Calculated properties

compound; system; theory; remark; log₁₀ of the uptake-rate ratio of CoSi2(111) to Si3N4 at 250 °C; log₁₀ of the uptake-rate ratio of CoSi2(111) to Si3N4 at 400 °C
bare CoSi2(111), ending in a Si-Co-Si trilayer versus amorphous Si3N4 with 4.3 NH2 and 4.3 NH per nm²; initial uptake of MoF6 with no inhibitor, gas-phase precursor at a pressure of 10 Pa; transition-state theory on rev-vdW-DF2//r2SCAN+rVV10 (no better than guessing on published processes); "this method missed its lab check on sticking probabilities; first steps on ideal surfaces, not a film's selectivity; one patch of a glass that a learned potential made; the slab has a lower form; this approach missed its lab check on selectivity; uptake on CoSi2(111) may be too high"; 2.2; 2.7